First-principles data

With r2SCAN, we obtain for CoTi5Sb3 (#193) (remark: With all its spins parallel, the crystal lies 4.5 meV per spin above this order in r2SCAN, which is far less than in the model. So its spins don't follow the model, and none of these values can be relied on) a Neel temperature of 167 K and a TCW of -85 K. Calculations on CaAl2Si2-type Cd2BaAs2 (#164) with HSE06 with spin–orbit coupling yield an undoped Seebeck coefficient at 600 K of -435 uV/K and an undoped Seebeck coefficient at 900 K of -294 uV/K. With HSE06 with spin–orbit coupling, we obtain for conduction electrons in Mg2Sr2As3 (#12) a thermopower S with 1e+21 carriers/cm³ at 300 K of 2 uV/K. With HSE06 with spin–orbit coupling, we obtain for holes in Cu2Al2TeS3 (C2) a thermopower S with 1e+18 carriers/cm³ at 900 K of 786 uV/K, a thermopower S with 1e+19 carriers/cm³ at 900 K of 588 uV/K, a thermopower S with 1e+20 carriers/cm³ at 900 K of 391 uV/K and a thermopower S with 1e+21 carriers/cm³ at 900 K of 201 uV/K. With HSE06 with spin–orbit coupling, we obtain for Sr2BaTe3 (#164) an intrinsic σ/τ at 900 K of 2.4e-05 ×10¹⁸ per Ω m s. Calculations on ZnMg2Te3 (#9) with r²SCAN+rVV10 yield a Mg RMS displacement per axis at 0 K of 0.063 Å, a Zn RMS displacement per axis at 0 K of 0.051 Å and a Te RMS displacement per axis at 0 K of 0.043 Å. Calculations on Mg12Ce (#139) with r2SCAN yield a mean Bader basin volume V_Bader of Ce of 29.7 Å^3 and a mean Bader basin volume V_Bader of Mg of 17.0 Å^3. With r²SCAN+U shifted to the HSE06 gap, we obtain for Ba2TiO3F (P4/nmm) a long-wavelength limit of the optical refractive index n∞ of 1.98, an electronic dielectric constant of 3.93, a real part of the complex refractive index at 589 nm of 2.13, a static electronic birefringence of 0.010, an optical birefringence at 589 nm of 0.101 and a threshold energy for direct absorption of 1 per micrometer of 2.16 eV. With HSE06 with spin–orbit coupling, we obtain for p-type carriers in double perovskite TaGaCa2O6 (remark: The holes are so heavy that they may hop rather than move in bands, which the calculation assumes) a thermopower S with 1e+18 carriers/cm³ at 300 K of 781 uV/K, a thermopower S with 1e+19 carriers/cm³ at 300 K of 583 uV/K, a thermopower S with 1e+20 carriers/cm³ at 300 K of 386 uV/K and a thermopower S with 1e+21 carriers/cm³ at 300 K of 197 uV/K. Calculations on PdKH2Cl8 (#2) with r²SCAN+rVV10 shifted to the HSE06 gap yield a direct optical absorption coefficient α at λ = 589 nm of 9.2 per μm. Calculations on a vacancy on the Te sublattice in As2TeSe2 (#12) (at the chemical potential limit most favorable to the defect) with r²SCAN+rVV10 with HSE06 band edges (remark: further charges may be stable; From another starting structure this defect rearranged the whole cell, so a lower form exists, its energies are upper limits, and its levels may be wrong. But that is only a suspicion, since that run was in the first supercell, whose crystal had moved, and may have been on another site) yield a defect formation energy of the +2 charge state for EF at the valence band edge of 0.47 eV, a defect formation energy of the +1 charge state for EF at the valence band edge of 1.05 eV and a defect formation energy of the 0 charge state for EF at the valence band edge of 1.35 eV. With r2SCAN, we obtain for YSr (#129) an yttrium 4d band centre (filled states only, Fermi level at zero) of -0.70 eV.